Computed values

At the RPBE//r2SCAN+rVV10 level, the reaction F(g) → F(surface) on initially bare Rh(100), after adsorbing 20.9 F per nm² (1.15 nm² cell) (remark: r2SCAN+rVV10 missed its lab check; a rebuilt layer, which a real surface needn't reach; its electronic state is in doubt; r2SCAN+rVV10's magnetism here may be an artefact) shows a mean reaction energy between zero coverage and this coverage of -2.94 eV.
At the RPBE//r2SCAN+rVV10 level, the reaction 1/2 O2(g) → O(surface) on diamond (100) surface, initially bare with (2×1) symmetric dimers, with 7.9 × 10¹⁴ O atoms/cm² adsorbed (surface unit cell of 1.01 nm²) (remark: r2SCAN+rVV10 missed its lab check on metals; a rebuilt layer, which a real surface needn't reach; r2SCAN+rVV10's magnetism here may be an artefact) shows a mean energy of reaction for raising the coverage from 4.0 per nm² to this value of -2.51 eV.